When a substitutional Cd impurity at the Ga site (CdGa) in Cr1 Ga2 Pt9 in P4/mmm (1 in 8) is calculated with DFT-PBEsol, the near-Fermi-level density of states (DOS, window half-width ≈ 0.4 eV) is 0.791 states/eV per atom, the spin polarization near the Fermi level is 33.85 %, the total spin moment ms of the cell is 8.335 μB and the maximum spin magnetic moment on a single atom is 2.459 μB.
When a substitutional S impurity at the Br site (SBr) in antifluorite potassium hexabromoosmate (16.7% S) is calculated with DFT-PBEsol (remark: doubtful: a missing or small moment may come from starting with too little spin, or none), the spin polarization near the Fermi level is 30.67 %, the total spin moment ms of the cell is 1.023 μB and the maximum spin magnetic moment on a single atom is 0.467 μB.
When Cl3 I1 O4 Pu4 in I4mm is calculated with DFT (r2SCAN) (remark: doubtful), the near-Fermi-level density of states (DOS, window half-width ≈ 0.4 eV) is 0.752 states/eV per atom and the spin polarization near the Fermi level is 100 %.
We ran DFT (LDA) on the neutral Nb vacancy (VNb) in Nb2 Pd9 Sb1 in P4/mmm (24-atom cell) and found that its near-Fermi-level density of states (DOS, window half-width ≈ 0.4 eV) is 0.482 states/eV per atom.
We ran DFT (r2SCAN) on a substitutional Pb impurity at the In site (PbIn) in As3 Ga5 In1 P3 in P3m1 (1 in 4) (remark: doubtful) and found that its total spin moment ms of the cell is 0.734 μB and its maximum spin magnetic moment on a single atom is 0.110 μB.
We ran hybrid DFT (HSE06) on a neutral Cd vacancy in Ca5Cu2Cd in I4/mcm (32-atom cell) and found that its near-Fermi-level density of states (DOS, window half-width ≈ 0.4 eV) is 0.582 states/eV per atom.
We ran DFT (LDA) on KLiCd3O4 in Cm (remark: doubtful: it includes the strain energy of another functional's geometry) and found that its formation energy per atom is -1.45 eV per atom.
When the neutral Cu vacancy (VCu) in Al1 Cu1 Ti1 in I4mm (27-atom cell) is calculated with hybrid DFT (HSE06), the near-Fermi-level density of states (DOS, window half-width ≈ 0.4 eV) is 0.516 states/eV per atom.
When In3Ga2Al3As8 in Cm is calculated with hybrid DFT (HSE06), the calculated largest spacing between adjacent energy levels near the Fermi level is 1.002 eV and the calculated ε(lowest unoccupied) − ε(highest occupied) is 1.002 eV.
We ran DFT-PBEsol on Cr1 Cs4 Te4 in I-42m (remark: without LO-TO splitting) and found that its maximum zone-center phonon frequency (no LO-TO splitting) is 261 cm⁻¹.
When the neutral Al vacancy (VAl) (next to 8 Al, 3 Nb and 1 Ti) in Al9 Nb1 Ti1 W1 in Cm (36-atom cell, from the pure elements) is calculated with DFT (LDA) (remark: doubtful: it includes the strain energy of another functional's geometry), the formation energy E_f is 2.56 eV.
We ran DFT (LDA) on CdPb3S4 in Pm-3m and found that its formation energy per atom is -0.63 eV per atom.